[BEEF-vdW] BiNdNa3 in P4/nmm, tetragonal: mean atomic volume = 40.0 Å^3/atom
[r2SCAN+U] Mo2NaKO4 in R-3m, rhombohedral: calculated energy band gap = 3.47 eV
[r2SCAN] In4Sc4N in P4/mmm, tetragonal: D_calc = 6.07 g/cm³, energy relative to competing phases = 29 meV/atom, cohesion energy = 4.25 eV atom⁻¹, DOS(EF) = 0.30 per eV per atom
[r2SCAN] Pd6AuSb in Fm-3m: mean atomic volume = 15.8 Å^3/atom